Simulation summary

r2SCAN on HSE06 geometries predicts that Co on the Ti site in tetragonal strontium titanium trioxide (charge +1, spin 1, about C1 symmetry, nucleus: Sr with 12 O at 2.66 to 2.87 Å, 3.33 Å from the atom with the most spin, mean of 3 alike) (remark: a lower, rearranged state exists; some of the distortion may be the host's own; the isotropic part lacks core polarization) has an isotropic ⁸⁷Sr hyperfine coupling a of -1.27 MHz and an axial ⁸⁷Sr hyperfine coupling b (A∥ = a + 2b) of -0.29 MHz. r2SCAN on HSE06 geometries gives Sr on the Hf site complexed with Sr on the Hf site in ordered Hf0.5Zr0.5O2 (Pc) (polar orthorhombic phase, Hf and Zr in alternate (001) planes, charge -1, spin 1/2, about C1 symmetry, nucleus: Sr with 8 O at 2.34 to 3.08 Å, part of the defect, 3.51 Å from the atom with the most spin) (remark: this charge is never the stable one; the isotropic part lacks core polarization) an isotropic ⁸⁷Sr hyperfine coupling a of -0.16 MHz and an axial ⁸⁷Sr hyperfine coupling b (A∥ = a + 2b) of -0.08 MHz.